First-principles data

When bulk InP (F-43m) in which Sn substitutes for 6.25% of the P (N_Sn = 1.2×10²¹ cm⁻³) (neutral dopants in a periodic supercell, undoped r2SCAN+rVV10 lattice parameters) is calculated with r2SCAN (remark: not checked against measurements), the mean Δa/a0 (free cell) is 0.675 %, the dopant lattice expansion coefficient β = (Δa/a)/N is 5.51 Å³ and the theoretical bandgap variation arising from impurity-induced lattice strain alone is -0.118 eV.

We ran LDA on Y-substituted AlN in the layered hexagonal phase, kept flat, with Y at 8.33% cation-site occupancy (0% biaxial strain relative to the wurtzite phase's (0001) plane, one Al₄₄Y₄N₄₈ SQS cell) (remark: not checked against measurements) and found that its film energy relative to the wurtzite-type film is 374.9 meV per formula unit.

When the recoil ejection of ZrF from the surface of monoclinic-phase ZrO₂ (-111), bare prior to replacing O with 2 F (10.5 per square nanometre) (single trajectory, E_recoil = 19.78 eV, ZrF with its bridging ligands kicked collectively along the outward normal, 3 Zr–O + 4 Zr–F + 1 F–Zr bonds to the surface, Zr depth 4.33 Å below the top atom, cell area 1.33 nm², 0 K, leaving fragment = kicked atoms + ligands still attached − any lost) is calculated with r²SCAN molecular dynamics (remark: may be off, as the trajectory didn't conserve energy well), the fragment rise at 278.82 fs is 6.51 Å.

We ran ωB97M-V//ωB97X-D3(BJ) on the post-reaction complex of the silylation NbBr₅ + Si₂Cl₆ → Nb(SiCl₃)Br₄ + SiBrCl₃ in the gas phase (spin multiplicity 1) (remark: not checked against measurements) and found that its enthalpy relative to the separated reactants at 298 K is -22.7 kJ/mol.

When polar orthorhombic (Pca21) HfO2 with Sc on 6.25% of the cation sites and V on 6.25% of the cation sites (stress-free, one quasi-random Hf28Sc2V2O64 cell) is calculated with r²SCAN+rVV10, the CN_eff(Sc) is 6.3, the mean bond length at Sc sites is 2.139 Å, the CN_eff(Hf) is 6.6, the mean bond length at Hf sites is 2.121 Å, the CN_eff(V) is 4.9 and the mean bond length at V sites is 1.857 Å.

When the band of the C-C stretch of CH3 bonded to C (mixed with the C-C stretch of C bonded to three C and Ru; the lower in wavenumber of 2 such; one mode per cell) at the reacting site after the step Ru(dmbd)(CO)3 → Ru(dmbd)(CO)2* + CO (dmbd = 2,3-dimethylbutadiene) on (0001) face of beta-Si₃N₄ carrying 6.0 NH₂ sites and 6.0 NH sites per nm² (supercell cross-section 1.5 nm²) is calculated with PBEsol (remark: such values missed their lab check in r2SCAN+rVV10; the product may have lower forms), the ω_harm is 722 cm⁻¹.

When an O atom (bonded to 3 Hf at 2.02 to 2.20 Å; 2.4 Å from the defect's centre; 3.2 Å into the monoclinic HfO2(001) from the electrode's outer plane) at an O vacancy (0.9 Å outside the electrode's outer plane) in a stack of MIM structure with a monoclinic HfO₂(001) dielectric and TiN(111) electrodes is calculated with LAK ΔSCF on r²SCAN geometries (remark: atoms' shifts narrowly missed their lab check; one small model of the interface; the shift's zero is unsure by a few tenths of an eV), the O 1s BE shift (zero at the mean line of defect-free monoclinic HfO₂(001), 3–5.5 Å from the metal) is -0.29 eV.

We ran PBE0-D3(BJ)//ωB97X-D3(BJ) on the pre-reaction complex of the gas-phase protolysis Hf(NH₂)₂F₂ + NH₃ → Hf(NH₂)₃F + HF (spin multiplicity 1) (remark: not checked against measurements) and found that its enthalpy relative to the separated reactants at 298 K is -73.9 kJ/mol.

When Mg on Si's site next to Sn on Si's site in alpha-quartz SiO2 in P3221 (charge -1, spin 1/2, about C1 symmetry, nucleus: Sn with 4 O at 1.90 to 1.93 Å, part of the defect, 1.93 Å from the atom with the most spin) is calculated with HSE06 (remark: HSE06, which gave the structure, may spread the hole too far; the isotropic part lacks core polarization), the A(¹¹⁹Sn) principal value (smallest in magnitude) is 438 MHz, the intermediate-magnitude principal value of the ¹¹⁹Sn hyperfine tensor is 462 MHz and the A(¹¹⁹Sn) principal value (largest in magnitude) is 482 MHz.

When a C atom (in a molecule with no bond to the surface; bonded to 2 H and 2 C) of intact adsorbed (3-aminopropyl)triethoxysilane on α-Al₂O₃ (0001) (hydroxylated, bridging OH: 15.3 nm⁻²) (coverage 0.73 × 10¹⁴ cm⁻²) is calculated with r²SCAN on r²SCAN+rVV10 geometries, the net Bader charge of the carbon atom in the ground state is 0.05 e, the atoms-in-molecules (AIM) charge on C with the core vacancy present and its charge counted is -1.05 e and the Bader electrons gained by the adsorbate upon core-hole creation (overestimates the charge transfer) is 0.07.

We ran r2SCAN on H_i defect in amorphous In-Si oxide, cation ratio In:Si = 5:1 (155-atom supercell, sample 4, EF at the CBM, referenced to ½H₂) (remark: a learned potential made the glass; not checked against measurements; the trap may ionise in a larger cell; includes a lasting rearrangement of the glass) and found that its energy of formation at the most favourable site as a hydroxyl group with two neighbouring trapped electrons (charge -1) is 0.16 eV.

We ran r²SCAN with half a core hole on an O atom (neighbours Ga at 1.88 Å (which has 4 O), In at 2.09 Å (6 O), In at 2.28 Å (5 O)) in amorphous In-Ga-Zn oxide (In:Ga:Zn = 3:2:1) (defect-free, quenched sample 5, 1 eV broadening, energy scale calibrated to ZnO's measured peak) (remark: such values missed their lab check; a learned potential made the glass) and found that its O K-edge absorption threshold (taken at a cross-section of 0.25 Mb) is 531.49 eV, its absorption-weighted mean photon energy ⟨E⟩ at the O K edge from 528 to 548 eV is 538.23 eV, its photon energy of the 1st of 3 absorption maxima at the oxygen K edge is 534.2 eV, its photon energy of O K-edge absorption peak 2 of 3 is 537.8 eV and its oxygen K-edge NEXAFS peak position (3rd peak out of 3) is 544.2 eV.